{"compound": "Sr2Pb", "space_group": "Fm-3m", "method": "PET-OMAD-S (machine-learned potential)", "incompressibility [GPa]": 20}
{"compound": "Ge3S2Te", "space_group": "P-3m1", "method": "DFT-r2SCAN", "remark": "doubtful: the gap is so narrow that the bands may be inverted", "average electron effective mass [m_0]": 0.08}
{"compound": "CsH2I", "space_group": "Pmmn", "method": "DFT (LDA)", "mean atomic volume [Å³/atom]": 27.4}
{"compound": "Ag2Al2SeS3", "space_group": "C2", "method": "DD-r2SCANH", "calculated band gap [eV]": 3.34}
{"compound": "Mo3Ir2Cu3", "space_group": "Amm2", "method": "DFT (LDA)", "remark": "doubtful: it includes the strain energy of another functional's geometry", "formation enthalpy [eV atom⁻¹]": 0.15}
{"compound": "TaTiGe2Si2", "space_group": "C2", "method": "DFT-PBEsol", "mean atomic volume [Å³/atom]": 14.8}
{"compound": "LuScCS", "space_group": "R3m", "method": "DFT-PBEsol", "remark": "doubtful", "electron-phonon resistivity at 300 K [micro-ohm cm]": 42.2}
{"compound": "rubidium barium tantalum oxide RbBa2TaO5", "space_group": "Immm", "method": "BLYP", "one-third of the trace of the high-frequency dielectric tensor": 4.051, "static refractive index n(0) averaged over directions": 2.013}
{"compound": "aluminum arsenate (AlAsO4)", "space_group": "F-43m", "method": "PET-MAD-S 1.6 (machine-learned potential)", "arithmetic mean of the Voigt and Reuss shear moduli [GPa]": 34.15, "Young's modulus (Voigt–Reuss–Hill average) [GPa]": 93.20, "stiffness matrix element C11 [GPa]": 138.2, "stiffness matrix element C12 [GPa]": 102.9, "stiffness matrix element C44 [GPa]": 53.02, "ν (Hill average)": 0.364}
{"compound": "aluminum arsenide (AlAs)", "system": "+1.5% shear strain between [001] and [110]", "method": "PBEsol+SOC", "E_strain [meV/atom]": 0.822, "shear stress [GPa]": 0.770}
{"compound": "intermetallic BaAu2Sn2", "space_group": "I4/mmm", "method": "PET-OMAD-S (machine-learned potential)", "remark": "without LO-TO splitting", "highest Γ-point phonon frequency [cm^-1]": 143}
{"compound": "Ca2Rh3As", "space_group": "R-3m", "method": "DFT-r2SCAN", "a [Å]": 5.523, "c lattice constant [Å]": 11.92, "theoretical density [g/cm3]": 7.335, "mean distance to the closest neighbouring atom [Å]": 2.674}
{"compound": "Pb6CdSe7", "space_group": "I4/mmm", "method": "GFN1-xTB (tight binding)", "arithmetic mean of the Voigt and Reuss shear moduli [GPa]": 27.22, "Young's modulus (Voigt–Reuss–Hill average) [GPa]": 73.42, "stiffness matrix element C11 [GPa]": 133.2, "stiffness matrix element C12 [GPa]": 108.3, "stiffness matrix element C13 [GPa]": 25.68, "stiffness matrix element C33 [GPa]": 152.0}
{"compound": "TaRhNi4", "space_group": "F-43m", "system": "-1.5% biaxial strain in the (001) plane", "method": "DFT-PBEsol", "calculated band gap [eV]": 0.00}
{"compound": "intermetallic La5YAu4Cd2", "space_group": "I4mm", "method": "DFT-HSE06", "calculated band gap [eV]": 0.00}
{"compound": "calcium tin sulfide CaSnS2", "space_group": "P4/mmm", "system": "-3% biaxial strain in the (001) plane", "method": "B3LYP", "remark": "doubtful", "calculated E_g^dir [eV]": 0.884}
{"compound": "CsRb3Tl2Ag2Te4", "space_group": "Pm", "method": "OFR2", "formation enthalpy [eV atom⁻¹]": -0.68}
{"compound": "CaPb4Se2S3", "space_group": "C2/m", "method": "DFT-HSE06", "calculated band gap [eV]": 1.51}
{"compound": "lanthanum palladium manganese germanide LaPdMnGe2", "space_group": "I-4m2", "system": "+1% biaxial strain in the (110) plane", "method": "DFT-r2SCAN", "a [Å]": 4.286, "c lattice constant [Å]": 10.77, "theoretical density [g/cm3]": 7.479, "mean distance to the closest neighbouring atom [Å]": 2.703, "minimum first-shell distance around Mn [Å]": 2.567, "largest Mn–ligand distance in the first coordination shell [Å]": 2.567}
{"compound": "niobium selenide Nb2Se5", "space_group": "C2/c", "method": "DFT (LDA)", "remark": "doubtful: it includes the strain energy of another functional's geometry", "formation enthalpy [eV atom⁻¹]": -0.53}
{"compound": "barium zinc cadmium oxide Ba2Zn3CdO6", "space_group": "C2", "method": "DFT-r2SCAN", "average electron effective mass [m_0]": 0.31}
{"compound": "Ca3SnF2", "space_group": "Cmcm", "system": "+0.8% biaxial strain in the (001) plane", "method": "PET-MAD-S 1.6 (machine-learned potential)", "mean atomic volume [Å³/atom]": 23.4}
{"compound": "intermetallic NbMo2Cu", "space_group": "P4/mmm", "method": "SOGGA", "mean atomic volume [Å³/atom]": 14.8}
{"compound": "fluorite calcium fluoride", "method": "DFT-HSE06", "calculated band gap [eV]": 9.40, "measured": "band gap 12.5 eV"}